Simulation summary

Mg<sub>8</sub>O<sub>7</sub>N [P4/mmm], distant dopant pair; DFT-PBE (remark: doubtful: it includes the strain energy of another functional's geometry); pair association energy (negative favors association): -0.314 eV
Al<sub>7</sub>MgP<sub>8</sub> [Fmm2], close dopant pair; SCAN (remark: doubtful: it includes the strain energy of another functional's geometry); pair association energy (negative favors association): 0.033 eV
In3Al5GaN9 [P31m], middle pair; DFT-PBE; pair association energy (negative favors association): 0.009 eV
Bi<sub>7</sub>Sb [Pm], intermediate pair configuration; DFT (r2SCAN) (remark: doubtful: the cell, or its vacuum, may be too small for this result); pair association energy (negative favors association): -0.004 eV
Si7P [Amm2], middle pair; rSCAN (remark: doubtful: it includes the strain energy of another functional's geometry); pair association energy (negative favors association): 0.082 eV
Fe<sub>7</sub>Zn [Im-3m], distant dopant pair; AM05 (remark: doubtful: it includes the strain energy of another functional's geometry); pair association energy (negative favors association): -0.211 eV
Sn3Si15Ge16Sb2 [R3m], far pair; DFT (r2SCAN) (remark: doubtful: it includes the strain energy of another functional's geometry); pair association energy (negative favors association): -0.222 eV
InGe<sub>14</sub>Si<sub>3</sub> [P31m], intermediate pair configuration; MACE-MPA-0 (machine-learned potential) (remark: doubtful: the cell, or its vacuum, may be too small for this result); pair association energy (negative favors association): -0.081 eV
Al7SnTe2Se2S4 [Cm], middle pair; PET-OMAD-S+D3(BJ) (machine-learned potential); pair association energy (negative favors association): 0.122 eV
ZnLi<sub>7</sub>Si<sub>4</sub> [R-3m], distant dopant pair; DFT (LDA) (remark: doubtful: it includes the strain energy of another functional's geometry); pair association energy (negative favors association): 0.093 eV
Zn<sub>4</sub>Cd<sub>4</sub>Mg<sub>2</sub>TeS<sub>9</sub> [R3m], intermediate pair configuration; DFT (LDA) (remark: doubtful: it includes the strain energy of another functional's geometry); pair association energy (negative favors association): -1.038 eV
Zn16Ga2Se3S6Te9 [Cm], far pair; AM05 (remark: doubtful: it includes the strain energy of another functional's geometry); pair association energy (negative favors association): -0.526 eV
Sn<sub>7</sub>AlTe<sub>8</sub> [I4/mmm], distant dopant pair; MACE-MPA-0 (machine-learned potential); pair association energy (negative favors association): 0.109 eV
Si<sub>6</sub>ON<sub>7</sub> [P1], intermediate pair configuration; DFT-PBE; pair association energy (negative favors association): -1.072 eV
In<sub>3</sub>Sc<sub>6</sub>Y<sub>6</sub>Si<sub>2</sub>N<sub>13</sub> [P1], distant dopant pair; CHGNet 0.3.0 (machine-learned potential); pair association energy (negative favors association): -0.288 eV
TiY<sub>7</sub>N<sub>8</sub> [Fmm2], close dopant pair; AM05 (remark: doubtful: it includes the strain energy of another functional's geometry); pair association energy (negative favors association): 0.098 eV
Si6CN7 [Pm], middle pair; PET-OMat-S (machine-learned potential); pair association energy (negative favors association): -0.104 eV
Pt<sub>7</sub>Ni [Fmmm], close dopant pair; DFT-PBEsol (remark: doubtful); pair association energy (negative favors association): 0.002 eV
Ge<sub>2</sub>AlSi<sub>13</sub> [P1], distant dopant pair; DFT (r2SCAN); pair association energy (negative favors association): 0.014 eV
Ti<sub>6</sub>Si<sub>6</sub>C<sub>11</sub>As [Cm], close dopant pair; DFT-PBE (remark: doubtful: it includes the strain energy of another functional's geometry); pair association energy (negative favors association): -0.738 eV
Ga8SbAs7 [P-4m2], far pair; SevenNet-l3i5 (machine-learned potential); pair association energy (negative favors association): 0.004 eV
Mg4Zn2O5Cl [Cm], close pair; DFT-PBE (remark: doubtful: the cells may differ in a second way, such as a distortion that only some of them made, so their differences needn't come from the stated change); pair association energy (negative favors association): -4.734 eV
Ga<sub>8</sub>As<sub>7</sub>S [Cm], close dopant pair; GFN1-xTB (tight binding); pair association energy (negative favors association): -1.542 eV
Ti<sub>2</sub>Cu<sub>2</sub>Na<sub>4</sub>S<sub>7</sub>Cl [Pmm2], intermediate pair configuration; PET-MAD-S 1.6 (machine-learned potential) (remark: doubtful: the cells may differ in a second way, such as a distortion that only some of them made, so their differences needn't come from the stated change); pair association energy (negative favors association): 0.152 eV
Si<sub>8</sub>Ge<sub>7</sub>S [Cm], close dopant pair; DFT-PBEsol (remark: doubtful: the reference from which the result counts may be unsound); pair association energy (negative favors association): -0.791 eV
In<sub>8</sub>O<sub>11</sub>N [P1], distant dopant pair; DFT (LDA) (remark: doubtful: the cells may differ in a second way, such as a distortion that only some of them made, so their differences needn't come from the stated change); pair association energy (negative favors association): 0.057 eV
W<sub>6</sub>PS<sub>5</sub>Se<sub>6</sub>, atomically thin sheet, intermediate pair configuration; MACE-MPA-0 (machine-learned potential); pair association energy (negative favors association): 0.110 eV
In2Si25C27 [Imm2], middle pair; DFT-PBE (remark: doubtful: it includes the strain energy of another functional's geometry); pair association energy (negative favors association): -0.294 eV
Pt<sub>2</sub>Ni<sub>18</sub>Mg<sub>3</sub>B<sub>6</sub> [Immm], close dopant pair; DFT (r2SCAN); pair association energy (negative favors association): 0.260 eV